First-principles data

Formula  Case  Functional  Remark  Thermochemical threshold energy at 0 K [eV]
gas-phase dissociative electron attachment e⁻ + Ru(cod) → Ru⁻ + cod  cod: 1,5-cyclooctadiene  B2GP-PLYP-D3(BJ)//ωB97X-D3(BJ)  not checked against measurements; an atom's spin-orbit lowering may be too small  2.56
the gas-phase ion-pair formation e⁻ + IrCp(CO) → Ir(CO)⁺ + Cp⁻ + e⁻  -  B2GP-PLYP-D3(BJ)//ωB97X-D3(BJ)  not checked against measurements; a ground state's spin is unsure  10.17
the gas-phase ion-pair formation e⁻ + EtCHO → CH2CH2CHO⁺ (much stretched) + H⁻ + e⁻  parent molecule: propanal  r2SCAN-D4//ωB97X-D3(BJ)  not checked against measurements; DFT may falsely share the charge between the ion's pieces  11.62
TaO⁻ + Br dissociation channel of electron attachment to an isolated TaOBr molecule  -  B2GP-PLYP-D3(BJ)//ωB97X-D3(BJ)  not checked against measurements; a ground state's spin is unsure; spin-contaminated  3.05
gas-phase dissociative ionization e⁻ + Zn(OEt) → Zn⁺ + OEt + 2 e⁻  -  B2GP-PLYP-D3(BJ)//ωB97X-D3(BJ)  not checked against measurements; a structure keeps a stray imaginary mode  10.49
gas-phase ion-pair formation e⁻ + SbH2(SMe) → SbH2⁺ + SMe⁻ + e⁻  -  CCSD(T)//ωB97X-D3(BJ)  not checked against measurements  9.12
the gas-phase dissociative electron attachment e⁻ + ZnPh2 → ZnPh⁻ + Ph  -  r2SCAN-D4//ωB97X-D3(BJ)  not checked against measurements  2.24
gas-phase dissociative electron attachment e⁻ + Ta(NEt)Br3 → Ta(NEt)Br2⁻ + Br  -  PBE0-D3(BJ)//ωB97X-D3(BJ)  not checked against measurements; a ground state's spin is unsure  2.86
electron-impact ion-pair formation from gas-phase C2F3I giving C2F3⁺ and I⁻  parent molecule: trifluoroiodoethylene  CCSD(T)//ωB97X-D3(BJ)  not checked against measurements; a ground state's spin is unsure  10.03
gas-phase dissociative ionization e⁻ + Sn(CH2SiMe3)Cl3 → Sn(CH2SiMe3)Cl2 + Cl⁺ + 2 e⁻  -  PBE0-D3(BJ)//ωB97X-D3(BJ)  not checked against measurements  16.67
IrO2H⁻ + H dissociation channel of electron attachment to an isolated IrO2H2 molecule  -  CCSD(T)//ωB97X-D3(BJ)  not checked against measurements; some of this molecule's thresholds have a large triples correction  -0.08
the gas-phase dissociative ionization e⁻ + RhH(chd) → RhH⁺ + chd + 2 e⁻  chd: 1,3-cyclohexadiene  PBE0-D3(BJ)//ωB97X-D3(BJ)  not checked against measurements  10.60